Mn at the Σ11 (113) symmetric tilt boundary about [11̄0] in fcc Ir, substituting for Ir, 8.16 solute atoms per nm² by r²SCAN → nearest-neighbor Mn-Ir distance (shortest) 2.52 Å, shortest Mn–Mn interatomic distance 2.72 Å, Bader partial charge on the Mn solute 0.92 e, solute-induced expansion normal to the boundary (relative to the clean boundary) -0.07 Å, magnetic moment of the Mn impurity 3.52 Bohr magnetons